Computed values

Calculations on a substitutional Co impurity at the Al site (Co_Al) in zincblende AlAs in F-43m, no. 216 (in the growth that favours it most, with chemical potentials relative to the elements of -0.17 eV for Co and -0.91 eV for Al) with r2SCAN with HSE06 band edges (remark: not checked against measurements) yield a formation energy with Fermi level at valence band top (charge +2) of 1.71 eV, a formation energy with Fermi level at valence band top (charge 0) of 1.65 eV, a formation energy with Fermi level at valence band top (charge -1) of 2.27 eV, a formation energy with Fermi level at valence band top (charge -2) of 4.64 eV and a formation energy with Fermi level in mid gap of 1.23 eV. With r2SCAN on HSE06 geometries, we obtain for a defect pair of a Ga vacancy defect and a substitutional Al impurity at the Ga site (Vac_Ga–Al_Ga) in monoclinic Ga2O3 (charge -1, spin 1, on the Ga site with 4 O at a mean 1.84 Å and the Ga site with 4 O at a mean 1.84 Å, about C2h symmetry, nucleus: Ga with 6 O at 1.92 to 2.11 Å, 3.46 Å from the atom with the most spin, mean of 2 alike) (remark: the isotropic part lacks core polarization; in a test radical the isotropic part was over 25% off the all-electron value) an isotropic ⁶⁹Ga hyperfine coupling a of -1.79 MHz and an axial ⁶⁹Ga hyperfine coupling b (A∥ = a + 2b) of 0.21 MHz. With r2SCAN, we obtain for TiSi2 in Fddd (C54 structure, axes b < a < c, in shear on (011) along [01-1], other stresses relaxed) (remark: this method missed its lab check; in r2SCAN an instability sets in before the peak) an ideal shear strength (first peak of the true stress) of 22.6 GPa and a ratio of the ideal strength to the shear modulus of 0.160. With r2SCAN, we obtain for Ge on Zr's site next to interstitial F in monoclinic ZrO2 in P21/c (in its lowest form at each charge) (remark: not checked against measurements) a transition level above valence band (-1/-3) of 3.18 eV, a pressure coefficient of the transition level's height above the valence band (-1/-3) of 64 meV/GPa and a pressure coefficient of the transition level's depth below the conduction band (-1/-3) of -63 meV/GPa. With RPBE//rev-vdW-DF2, we obtain for AlH(CH3)Cl* → AlH(CH3)* + Cl* on the Al-terminated Al3Ta(110) surface (remark: this method puts whole depositions too far uphill) a reaction energy (each species adsorbed separately) of 0.36 eV. Calculations on thermal ALD of Mo on Mo(321) from MoO2Cl2, then Si2H6 (doses: 10 Pa for 2 s then 100 Pa for 10 s, with 5 s purges) with a mean-field microkinetic model on rev-vdW-DF2 (worse than guessing on published processes) (remark: this model missed its lab check; every site acts as a step edge in the model; some by-products' volatility is assumed; saturation is unsure, as dense layers rebuild the surface; no growth of Mo, with solid SiO2 favoured; that may be false, as this functional puts deposition too far uphill) yield a net Mo growth per cycle (100 °C) of 0.00 atoms/nm², a net Mo growth per cycle (200 °C) of 0.00 atoms/nm², a net Mo growth per cycle (300 °C) of 0.00 atoms/nm² and a net Mo growth per cycle (400 °C) of 0.00 atoms/nm². With HSE06 on r2SCAN+rVV10 geometries, we obtain for a free-standing (011) slab of polar orthorhombic (Pca21) Hf0.5Zr0.5O2 with 8 cation layers (polar axis c, Hf and Zr in alternate planes, at +1.5% biaxial strain, with 1 × (OH⁻ added on the positive face and H⁺ added on the negative face) per 39 Å² cell) (remark: not checked against measurements) a surface energy (mean of both faces, relative to the equally strained crystal and free H2O at 0 K) of 1.1 J/m2, an energy relative to the bulk monoclinic (P21/c) phase without strain and free H2O at 0 K of 418.3 meV per cation and an energy of the equally strained crystal that it was cut from relative to the bulk monoclinic (P21/c) phase without strain of 83.2 meV per cation. With r2SCAN+rVV10 on rev-vdW-DF2 geometries, we obtain for an ordered monolayer of the amine C4H11N (R-NH2 → RNH2*, R = butyl) on Cu(100) (clean surface) (4.51 molecules per nm², 2 per cell) (remark: not checked against measurements) a work function of the uncoated surface of 4.65 eV. With transition-state theory on r2SCAN-D4//PBE0-D3(BJ) with Lindemann falloff, we obtain for the gas-phase reaction Al(CH2CHCH2)(CH3)2 → AlH(CH3)2 + CH2CCH2 (remark: the same calculation in ωB97M-V missed its lab check on main-group rates; the saddle lies below the separated products; a bond opens before this saddle, over an unknown barrier) a log10 of an upper bound on the rate constant in s⁻¹ (300 °C, in 100 Pa of N2) of -3.0. With r2SCAN+rVV10, we obtain for a surface Ru atom (bonded to 9 Ru, and to Cl and Ti of the adsorbate; 1.2 Å below the adsorbate-free surface's top heavy atom) beside intact adsorbed TiCl4 on Ru(0001)-(2×2) with 0.25 ML of O in hcp sites (coverage 0.99 per nm²) (remark: partly dissociated, with a bond stretched by over 18%; at best metastable, as a reacted form is lower; a bond of the surface opens) a shortest bond length Ru-Ru of 2.57 Å, a longest bond length Ru-Ru of 2.83 Å, a bond length Ru-Cl (to the adsorbate) of 2.45 Å and a bond length Ru-Ti (to the adsorbate) of 3.00 Å. Calculations on the reaction N-H* + SiMe3(NHSiMe3) → N-SiMe3* + SiMe3(NH2) (SiMe3(NHSiMe3) = hexamethyldisilazane) on amorphous Si3N4 with 4.3 NH2 and 4.3 NH per nm² (1.16 nm² cell, gas at 10 Pa) with transition-state theory on rev-vdW-DF2//r2SCAN+rVV10 (remark: not checked against measurements; its edge-sharing tetrahedra may be unusually reactive; one patch of a glass that a learned potential made; the slab has a lower form) yield a Arrhenius activation energy of desorption of the gaseous product (250 °C) of 0.65 eV and a log10 of the rate constant of desorption of the gaseous product in s⁻¹ (250 °C) of 12.1. With transition-state theory on r2SCAN+rVV10, we obtain for the reaction Si2H6(g) → SiH3* + SiH3* (dissociative adsorption) at the two atoms of one dimer (bare Si and bare Si) on H-terminated Si(001)-(2×1) apart from the reaction site, with one P atom in the nearest equivalent top-layer site not bonded to the reaction site (no H on P, 2.36 nm² cell) (remark: this method missed its lab check on barriers) a log10 of the rate of crossing the barrier in s⁻¹ (from the gas at 1 Torr, per free site, 400 °C) of 1.5, a log10 of the rate of crossing the barrier in s⁻¹ (from the gas at 1 Torr, per free site, 600 °C) of 1.7, a log10 of the rate of crossing the barrier in s⁻¹ (from the gas at 1 Torr, per free site, 800 °C) of 1.9, a log10 of the rate of crossing the barrier in s⁻¹ (from the gas at 1 Torr, per free site, 1000 °C) of 2.0, a log10 of the rate constant of crossing the barrier in s⁻¹ (from the adsorbed state, 400 °C) of 9.2 and a log10 of the rate constant of crossing the barrier in s⁻¹ (from the adsorbed state, 600 °C) of 10.0. Calculations on a SrTiO3-based perovskite alloy with 1 La on the Sr sublattice and 1 Al on the Ti sublattice per 4 formula units (lowest arrangement found, (001) film at -1% biaxial strain, space group P2) with r2SCAN+rVV10 (remark: not checked against measurements; for one orientation of the dopants) yield an effective coordination number of La of 10.9, a largest displacement of La from its ideal site of 0.09 Å, a mean bond length of Ti of 1.945 Å, a shortest bond of Ti of 1.930 Å, an effective coordination number of Ti of 6 and a largest displacement of Ti from its ideal site of 0.03 Å. Calculations on an O atom (bonded to 1 In, 1 Ga and 1 Zn; 3.53 Å from the defect) at an O vacancy (charge +2; the missing O was bonded to 2 In and 1 Ga; nearest metals In at 2.2 Å, In at 2.5 Å, Ga at 3.0 Å, Ga at 3.1 Å and In at 3.3 Å) in amorphous In-Ga-Zn oxide (In:Ga:Zn = 3:1:2) with HSE06 on r2SCAN geometries (remark: such values missed their lab check; a learned potential made the glass; includes a lasting rearrangement of the glass) yield a quadrupole coupling C_Q of ¹⁷O of 4.71 MHz. Calculations on an O atom (bonded to 1 In and 2 Ga; 3.68 Å from the defect) at an O vacancy holding one H (charge -1; as H on metal; the missing O was bonded to 3 In; nearest metals In at 1.6 Å, In at 1.9 Å, In at 2.1 Å, Zn at 3.0 Å and Zn at 3.3 Å) in low-density amorphous structure of InGaZnO4 at 4.75 grams per cubic centimetre with HSE06 on r2SCAN geometries (remark: such values missed their lab check; a learned potential made the glass; it may ionize in a larger cell; metals trap two of the electrons, and in HSE06 such forms are almost never as stable as charge +1) yield a quadrupole coupling C_Q of ¹⁷O of 5.51 MHz. Calculations on the gas-phase dissociative ionization e⁻ + Si(CH2SiMe3)(OMe)3 → Si(CH2SiMe3)(OMe)2⁺ + OCH3 + 2 e⁻ with ωB97M-V//ωB97X-D3(BJ) (remark: not checked against measurements) yield a thermochemical threshold energy at 0 K of 10.69 eV. Calculations on gaseous SnH2(OMe)2 (name: dihydridodimethoxotin) with CCSD(T)//ωB97X-D3(BJ) (remark: not checked against measurements) yield a vertical ionization energy of 10.10 eV, an adiabatic ionization energy of 9.31 eV, an adiabatic electron affinity of 0.34 eV and an anion vertical detachment energy of 2.09 eV. With HSE06 + Boltzmann transport with a constant relaxation time, we obtain for BaNb7O9 in P4/mmm (r2SCAN structure) (remark: the same calculation in r2SCAN missed its lab check on Hall coefficients for a constant mean free path; so anisotropic that a polycrystal's value can lie far from the mean) an ordinary weak-field Hall coefficient at 295 K (negative if electron-like) (field along a) of -6.45 ×10⁻¹⁰ m³/C, an ordinary weak-field Hall coefficient at 295 K (negative if electron-like) (field along c) of -2.47 ×10⁻¹⁰ m³/C and an ordinary weak-field Hall coefficient at 295 K (negative if electron-like) (averaged over directions) of -5.12 ×10⁻¹⁰ m³/C. With r2SCAN+rVV10, we obtain for SiH2Cl2 on anatase TiO2(101) fluorinated to 5.2 nm⁻² terminal F plus 5.2 nm⁻² bridging F (coverage 0.86 per nm², intact) a deformation energy of the surface of 0.01 eV, a deformation energy of the adsorbate of 0.00 eV, an interaction energy of the deformed adsorbate and surface of -0.36 eV, a nonlocal dispersion term of the adsorption energy of -0.25 eV, a zero-point energy change on adsorption of 0.02 eV and a highest harmonic wavenumber of the adsorbate of 2293 cm-1. With ωB97M-V//PBE0-D3(BJ) in PySCF, we obtain for the gas-phase reaction Al(EtCp)(CH3)2 → Al(cyclo[C(CH2CH2)CHCHCHCH])(CH3) + CH4 (remark: this method missed its lab check on main-group barriers) an activation enthalpy at 298 K (one step) of 212.4 kJ/mol. With r2SCAN, we obtain for the 11 O atoms (those within 4 Å of the defect) at an O vacancy (charge +2; the missing O was bonded to 3 Ga; nearest metals Ga at 1.7 Å, Ga at 1.9 Å, Zn at 3.1 Å, Zn at 3.3 Å and Ga at 3.4 Å) in amorphous 1:3:2 indium-gallium-zinc oxide (remark: not checked against measurements; a learned potential made the glass; includes a lasting rearrangement of the glass; without the cell's charged background, about 0.2 eV higher per unit of positive charge) a mean initial-state O 1s binding-energy shift (relative to the same atoms without the defect) of -0.01 eV. With r2SCAN ΔSCF on r2SCAN+rVV10 geometries, we obtain for a C atom (in C4F6; bonded to 2 F and C) of reacted hexafluorobutadiene (turned into C5H3F6 (with CH3 from the slab, on Si)) on α-cristobalite SiO2(101) surface with 2.4 OSi(CH3)3 and 2.4 OH groups per nm² (coverage 0.61 per nm²) (remark: its lab check passed, but had no case like this; one of several forms of this termination; other products may be lower) a core-level C 1s binding energy (from the vacuum level of the adsorbate-free surface, calibrated to one measured line) of 294.46 eV. With PBEsol ΔSCF on r2SCAN+rVV10 geometries, we obtain for a Si atom (in ClHSi; bonded to H and Cl, and to O and Ir of the surface) of reacted SiH2Cl2 (split into ClHSi (on Ir and O), OH (with O from the slab, with no bond to the surface) and Cl (on Ir)) on 0.25 ML O(fcc)/Ir(111)-(2×2) (coverage 0.98 per nm²) (remark: its lab check passed, but had no case like this; other products may be lower) a core-level Si 2p3/2 binding energy (from the Fermi level, calibrated to one measured line) of 100.40 eV. With r2SCAN, we obtain for the Cl-for-O substitution in amorphous In-Ga oxide with 2 In to every 1 Ga (Fermi level at the conduction band minimum, against ½Cl2 and ½O2) (remark: a learned potential made the glass; not checked against measurements; some sites trap no further electrons; some of its traps are shallow in r2SCAN, and may ionise in a larger cell) a standard deviation over sites of the formation energy (charge -1) of 0.69 eV.